SiPSe (space group C2), selenium vacancy defect (VSe) / the study of a defect in HSE06 (with r2SCAN+rVV10's lattice and size correction) / HSE06 defect acceptor level above the VBM: 2.11 eV